Simulation summary

Ga3AlPAs3 (P3m1), (11-20) surface, 5.9 Å film; HSE06; calculated band gap 1.56 eV
Ti6CN3 (P21/m), (001) surface, 8.3 Å film; HSE06; calculated band gap 0.00 eV
WGeSi (Fmm2, #42); HSEsol; calculated band gap 0.00 eV
W3Mo (P4/nmm), (100) surface, 9.4 Å film; PBEsol; calculated band gap 0.00 eV
V2PdNi (Cmmm, #65); HSE06; calculated band gap 0.00 eV
TiW2Mn (F-43m, #216), (110) surface, 6.5 Å thick layer; PBEsol+SOC; calculated band gap 0.00 eV
Pt2AuAg8 (C2/m, #12), (001) surface, 6.1 Å thick layer; PBEsol; calculated band gap 0.00 eV
Hf3RhCu2, (110)-cut slab, ≈9-Å-thick layer, film plane {110} in the underlying cubic frame, outermost Cu exchanged for Au; HSE03; calculated band gap 0.00 eV
MgScNi (P-62m, #189); HSE06; calculated band gap 0.00 eV
K2MnHgCl6 (P-1, #2), (110) surface, 14.4 Å thick layer; HSE06 (remark: not the ground state; doubtful: the cells may differ in a second way, such as a distortion that only some of them made, so their differences needn't come from the stated change); calculated band gap 3.92 eV
PdAu3Cu2In3 (P-62m); HSE06; calculated band gap 0.00 eV
AlB2-type hafnium diboride, (10-11) surface, 14.9 Å thick layer; HSE03; calculated band gap 0.00 eV [measured: bulk HfB2 (P6/mmm): band gap = 0 eV (a metal, no gap)]